Simulation summary

Pb2Si4CGe5 (P3m1) / rVV10 / V/N: 22.8 Å3/atom
Cd2STe (P3m1) / PBEsol / V/N: 29.3 Å3/atom
GeGa2Te4 (R-3m) / LDA / V/N: 25.9 Å3/atom
In4Al4NP7 (Cm) / PBE+D3(BJ) / V/N: 21.5 Å3/atom